crystal & space group & case & method & remark & result \\
\hline
Y₂PdAg & P4/mmm & biaxial ε∥ = -2%, (110) plane & HSE06 & - & lowest zone-centre optic mode frequency (negative when imaginary) 78.47 cm^-1 \\
ordered Ga₀.₆Al₀.₄As₀.₆P₀.₄ & Cm & - & MACE-MPA-0 (machine-learned potential) & - & lowest zone-centre optic mode frequency (negative when imaginary) 71.08 cm^-1 \\
Si₄CGe₃ & P4̄m2 & - & r2SCAN & - & lowest zone-centre optic mode frequency (negative when imaginary) 91.45 cm^-1; average lattice thermal conductivity at 300 K 23.95 W/mK; lattice contribution to the thermal conductivity normal to the c axis at 300 K 25.38 W/mK; κL,c(300 K) 21.08 W/mK; lattice thermal conductivity (κxx + κyy + κzz)/3 at 300 K with one isotope per element 26.65 W/mK \\
Cs2ScInTe4 & C2 & - & r2SCAN & - & lowest zone-centre optic mode frequency (negative when imaginary) 22.16 cm^-1; one-third of the trace of the high-frequency dielectric tensor 4.572; orientationally averaged refractive index in the long-wavelength limit 2.138 \\
CoSn₂ & Fm3̄m & - & MACE-MPA-0 (machine-learned potential) & - & lowest zone-centre optic mode frequency (negative when imaginary) 147.8 cm^-1 \\
ordered PtS₁.₇₅Te₀.₂₅ & R3m & - & r2SCAN & - & lowest zone-centre optic mode frequency (negative when imaginary) 84.35 cm^-1 \\
TiSn2Se6 & P-31m & - & LDA & doubtful: it relaxed to a cell whose proportions differ from the given one's by over 8% & lowest zone-centre optic mode frequency (negative when imaginary) 31.78 cm^-1 \\
L12 Ag₃In & - & - & WC & - & lowest zone-centre optic mode frequency (negative when imaginary) 101.2 cm^-1 \\